Calculated properties

With r2SCAN meta-GGA, we obtain for a Ga atom (bonded to 5 O; 3.36 Å from the defect) at interstitial H (charge -1; as H on metal; nearest metals Ga at 1.5 Å, Zn at 2.5 Å, In at 2.6 Å, Zn at 2.9 Å and In at 3.3 Å) in melt-quenched amorphous InGaZnO<sub>4</sub> (quench rate 270 K/ps) (remark: not checked against measurements; a learned potential made the glass; usually not the lowest form at this charge; without the cell's charged background, about 0.2 eV higher per unit of positive charge; with the core hole its sign may differ) a Ga 1s binding energy shift without final-state effects, relative to the Ga average in the defect-free film of 0.00 eV and a Ga 1s binding energy shift in the initial-state approximation, relative to the same atom without the defect of 0.10 eV.